ZnPtUO6 (P312) | DFT-HSE06 | volume per atom: 11.6 Å^3/atom
LiReO4 (I4_1/a) | DFT-r2SCAN | static dielectric constant κ: 18.5
Pd2PtH2 (Cmc2_1) | DFT-r2SCAN | ΔHf: -0.04 eV atom⁻¹
CsSiPTe (P-1) | r2SCAN+rVV10 | volume per atom: 34.5 Å^3/atom
NaMg2AgP (P4/nmm) | r2SCAN+rVV10 | ΔHf: -0.42 eV atom⁻¹
Hg3SbO2F6 (R-3m) | r2SCAN+rVV10 | lowest principal plasma energy: 1.56 eV | solar absorptivity of a planar surface: 71 % | plasmonic quality factor −ε1/ε2 at 633 nm: 0.00 | R(633 nm): 4 %
hexagonal La(OH)3 | DFT-HSE06 | volume per atom: 10.3 Å^3/atom
HgPb2 (I4/mmm) | DFT (LDA) | volume per atom: 26.5 Å^3/atom
KMgSb (F-43m) | DFT-r2SCAN | volumetric mass density: 3.05 g/cm^3 | ΔE vs. competing phases: 320 meV atom⁻¹ | E_coh per atom: 2.13 eV atom⁻¹
CuPN2 (R-3m) | DD-r2SCANH with spin-orbit coupling | DD-r2SCANH minimum direct gap minus fundamental gap: 0.35 eV
BaHgAsH (R3m) | DFT-HSE06 | net magnetic moment μ: 0.00 Bohr magnetons per atom
PbLaO2Cl (I4mm) | r2SCAN+rVV10 | ΔHf: -2.62 eV atom⁻¹